Simulation summary

WSSe [No. 187], ordered P-6m2 structure with 0% unlike-atom pairs by rev-vdW-DF2 → energy relative to the P3m1 order 2.108 meV/atom